Calculated properties

Ta2O5 in Cmmm, started as Cmmm; r2SCAN meta-GGA (remark: doubtful: it includes the strain energy of another functional's geometry); formation enthalpy: -3.07 eV/atom [experimental value: Ta2O5 (phase not stated): formation enthalpy -2090 kJ/mol (298 K)]